DFT results

A nanosheet of InGe6Te8 (#148) (2 layers) was studied in r²SCAN, where its work function equals 5.1 eV.
A (110)-oriented surface of La-Y-Ag-Zn compound LaYAgZn (#99) (10.2 Å film) was studied in HSE06, where its work function equals 3.2 eV.
A (100)-oriented surface of Fe-Co-Sn compound FeCoSn4 (#97) (9.5 Å film) was studied in HSE06 (remark: doubtful: the cells may be in different spin or electronic states, so their differences needn't come from the stated change), where its work function equals 4.5 eV.
A (10-11)-oriented surface of V-Pt compound V4Pt (#166) (3.5 Å film) was studied in PBEsol, where its work function equals 4.0 eV.